First-principles data

Q: What does hybrid DFT (HSE06) give for an Au-for-Hf substitution in monoclinic hafnium(IV) oxide (net spin 0 μB at charge -3 and 1 μB at charge -4) (remark: it has rearranged away from the named sites; one charge is never the lowest (negative U); from an extrapolated curve; such barriers missed their lab check, and real ones can be far lower)?
A: The electron capture barrier Eb (classical, CCD, initial charge state q = -3) is 0.34 eV and the electron capture barrier from Marcus theory (initial charge state -3) is 0.32 eV.